Simulation summary

Au2Ga2TeSe3 (No. 5) | DFT-r2SCAN | formation energy: -0.35 eV/atom
LiAlSnPbO6 (No. 146) | AM05 | bulk modulus: 104 GPa
Ru2CuPtO8 (No. 71), -1% biaxial strain in the (100) plane | PET-OMat-S (machine-learned potential) | lowest optical phonon at the zone centre (negative if imaginary): 109.8 cm⁻¹
KInSi (No. 187) | DFT-PBEsol | formation energy: -0.01 eV/atom
Y2AsBi (No. 129) | DFT-r2SCAN | formation energy: -1.01 eV/atom
LuSc2F9 (No. 148) | DFT-HSE06 (remark: doubtful: it includes the strain energy of another functional's geometry) | energy of mixing from LuF3 and ScF3 in the P-3m1 structure: 3.405 meV/atom
BaSr3SbBr5 (No. 44), -2.4% biaxial strain in the (010) plane, other dimensions held | DFT-HSE06 | computed smallest direct gap: 1.957 eV
Pb6S5 (C2/m), +2% biaxial strain in the (001) plane, other dimensions held | DFT-r2SCAN | lowest optical phonon at the zone centre (negative if imaginary): -67.39 cm⁻¹
Cu2CdPbS2Se2 (No. 5), +3.6% shear strain between [010] and [100] | DFT-PBEsol | density of states within about 0.2 eV of the Fermi level: 0.267 states/eV per atom | energy relative to the unstrained cell: 2.480 meV/atom | shear stress: 0.959 GPa
MgPb2SnSe3S (No. 6) | DFT-r2SCAN | density: 6.501 g/cm³ | mean distance to the nearest neighbour: 2.801 Å | lattice constant a: 7.230 Å | lattice constant b: 4.186 Å | lattice constant c: 7.335 Å | β of the conventional cell: 108.0 °
In2GaAlP3Sb (No. 8), +2% biaxial strain in the (001) plane | LC-ωPBE | volume: 24.3 Å³/atom
RbHI2 (No. 140) | DFT-r2SCAN | static dielectric constant: 8.6
KTiF2Cl2 (No. 123) | DFT-r2SCAN | lowest optical phonon at the zone centre (negative if imaginary): 84.67 cm⁻¹
InAl4P4Sb (No. 160), +1.5% uniaxial strain along [11-20] | DFT-r2SCAN | computed smallest direct gap: 1.035 eV
HgCu2S2Te (P3m1) | DFT-r2SCAN | volume: 22.1 Å³/atom
Rb2ZnCl4 (rubidium tetrachlorozincate) (No. 139) | DFT-PBEsol (remark: without LO-TO splitting) | highest zone-center phonon: 219 cm-1
Cd3Zn4Se7 (R3m), +2% biaxial strain in the (0001) plane | DFT-PBEsol | energy relative to the unstrained cell: 6.068 meV/atom | mean in-plane stress, positive in tension: 1.926 GPa
Pb3Ge3S2Se2Te2 (No. 8), on the lattice of Sn3Ge3S2Se2Te2 | evGW0@r2SCAN | computed smallest direct gap: 0.575 eV
W2IrPt (No. 65) | HSE12s | density of states within about 0.2 eV of the Fermi level: 0.461 states/eV per atom | mean Fermi velocity: 6.218 10⁵ m/s
Sr4Zn2SbAsBi2 (No. 8) | N12 | volume: 31.5 Å³/atom
CsRbPdCuCl6 (I-4m2) | DFT-r2SCAN | density: 4.037 g/cm³ | mean distance to the nearest neighbour: 2.574 Å | lattice constant a: 7.058 Å | lattice constant c: 9.927 Å | mean distance from Cs to its 12 nearest neighbours: 3.526 Å | mean distance from Rb to its 12 nearest neighbours: 3.526 Å
YPt2Zn (No. 139) | DFT-r2SCAN | resistivity times mean free path, ρλ (in the basal plane): 27.26 10⁻¹⁶ Ω m² | resistivity times mean free path, ρλ (along c): 7.037 10⁻¹⁶ Ω m²
ScTiRh (No. 189) | DFT-PBEsol (remark: doubtful) | resistivity from phonons at 300 K (in the basal plane): 223.9 μΩ cm | resistivity from phonons at 300 K (along c): 87.97 μΩ cm | electron-phonon coupling constant λ: 1.039 | electrons' mean free path at 300 K: 1.088 nm
NiAs-type magnesium selenide, -1.5% biaxial strain in the (0001) plane | PET-OMAD-S+D3(BJ) (machine-learned potential) | energy relative to the unstrained cell: 4.083 meV/atom | mean in-plane stress, positive in tension: -2.289 GPa